rhombohedral RbErS2(0001)/hexagonal MoTe2(0001) heterojunction by r2SCAN+rVV10 with HSE06 band edges (remark: 4f levels left out) → band offset VBM(RbErS2) − VBM(MoTe2) 0.720 eV, band offset CBM(RbErS2) − CBM(MoTe2) 2.67 eV
SiC(110) (F-43m)/orthorhombic InOF(101) heterojunction by r2SCAN+rVV10 with HSE06 band edges → band offset VBM(SiC) − VBM(InOF) 1.35 eV, band offset CBM(SiC) − CBM(InOF) 0.434 eV
monoclinic MgV2O6(001)/rhombohedral FeBO3(10-14) heterojunction by r2SCAN+rVV10 with HSE06 band edges → band offset VBM(MgV2O6) − VBM(FeBO3) -0.465 eV, band offset CBM(MgV2O6) − CBM(FeBO3) -0.216 eV
tetragonal Rb2HgO2(001)/cubic Ag3PO4(100) heterojunction by r2SCAN+rVV10 with HSE06 band edges → band offset VBM(Rb2HgO2) − VBM(Ag3PO4) 0.463 eV, band offset CBM(Rb2HgO2) − CBM(Ag3PO4) 2.09 eV
R-3c IrF3(01-12) on P63mc GaN(10-10) by r2SCAN+rVV10 with HSE06 band edges → band offset VBM(IrF3) − VBM(GaN) 0.297 eV, band offset CBM(IrF3) − CBM(GaN) 0.328 eV
orthorhombic Sr2Ge(100)/loellingite FeAs2(010) heterojunction by r2SCAN+rVV10 with HSE06 band edges → band offset VBM(Sr2Ge) − VBM(FeAs2) 0.449 eV, band offset CBM(Sr2Ge) − CBM(FeAs2) -0.0916 eV
tetragonal AlGaAs2(001) [zincblende (100)]/tetragonal Cu2WS4(001) heterojunction by r2SCAN+rVV10 with HSE06 band edges → band offset VBM(AlGaAs2) − VBM(Cu2WS4) 1.74 eV, band offset CBM(AlGaAs2) − CBM(Cu2WS4) 1.19 eV
perovskite SrBiO3(011)/cuprite Cu2O(111) heterojunction, coincidence cell 2 by r2SCAN+rVV10 with HSE06 band edges → band offset VBM(SrBiO3) − VBM(Cu2O) -0.0945 eV, band offset CBM(SrBiO3) − CBM(Cu2O) -0.957 eV
cubic Li2S(110)/perovskite CaSnO3(001) heterojunction by r2SCAN+rVV10 with HSE06 band edges → band offset VBM(Li2S) − VBM(CaSnO3) 0.940 eV, band offset CBM(Li2S) − CBM(CaSnO3) 1.06 eV
tetragonal NaMgAs(001)/tetragonal SnO2(100) heterojunction by r2SCAN+rVV10 with HSE06 band edges → band offset VBM(NaMgAs) − VBM(SnO2) 3.24 eV, band offset CBM(NaMgAs) − CBM(SnO2) 2.15 eV
R-3m Al4C3(0001) on P63mc GaN(0001)B, fit 3 by r2SCAN+rVV10 with HSE06 band edges → band offset VBM(Al4C3) − VBM(GaN) 1.34 eV, band offset CBM(Al4C3) − CBM(GaN) 0.285 eV
Fdd2 Ag2O3(010) on F-43m GaSb(110) by r2SCAN+rVV10 with HSE06 band edges → band offset VBM(Ag2O3) − VBM(GaSb) -1.33 eV, band offset CBM(Ag2O3) − CBM(GaSb) -0.241 eV
cubic RbAu(110)/tetragonal Ga2Te5(121) heterojunction by r2SCAN+rVV10 with HSE06 band edges → band offset VBM(RbAu) − VBM(Ga2Te5) 0.599 eV, band offset CBM(RbAu) − CBM(Ga2Te5) -0.715 eV
cubic SrS(100)/tetragonal K2UO4(001) heterojunction by r2SCAN+rVV10 with HSE06 band edges → band offset VBM(SrS) − VBM(K2UO4) 1.35 eV, band offset CBM(SrS) − CBM(K2UO4) 1.48 eV
Pnma CaSnO3(010) on I4/mmm Sr2ZnN2(001) by r2SCAN+rVV10 with HSE06 band edges → band offset VBM(CaSnO3) − VBM(Sr2ZnN2) -1.85 eV, band offset CBM(CaSnO3) − CBM(Sr2ZnN2) 0.735 eV
cubic BaF2(110)/tetragonal Ba3SiO5(112) heterojunction by r2SCAN+rVV10 with HSE06 band edges → band offset VBM(BaF2) − VBM(Ba3SiO5) -3.95 eV, band offset CBM(BaF2) − CBM(Ba3SiO5) -0.0505 eV